Calculated properties

Crystal	Space group	Case	Functional	γ_surf [J/m^2]
tetragonal PtRh(110) slab	P4/mmm	7.7 Å film	PET-OMAD-S (machine-learned potential)	2.39